DFT results

r²SCAN gives trigonal SrSnV₂O₈ [P-3m1, trigonal] a heat of formation of -2.56 eV per atom.